The (110) surface of Li4CuAgSb2 (I-42d) was studied in r2SCAN+rVV10, where its ionization potential equals 3.5 eV.

Within r2SCAN meta-GGA, LaYO2(O2) (Cm) is found to have an electronic permittivity by r2SCAN of 4.04.